Calculations on Ba3ZnV4(PO4)8 [No. 1] with r2SCAN+U yield a V/N of 14 A^3/atom.
Calculations on YCu16In8B7Se32 [P-4] with r2SCANh yield a V/N of 21 A^3/atom.